Simulation summary

Within HSE06 on r2SCAN geometries, R3m-phase InGaZnO4 doped on the Ga site at Pb/(Pb + Ga) = 25 at.% (3.1×10²¹ Pb atoms/cm³) (Ga and Zn on separate crystal planes, periodically arranged neutral dopants, cell fixed to the undoped r2SCAN one, spin-orbit interaction omitted) (remark: not checked against measurements; a negative gap means that bands overlap; its carriers are neither clearly free nor bound) is found to have an energy separation of filled and empty bands in the doped crystal at the calculated k-points of -0.491 eV.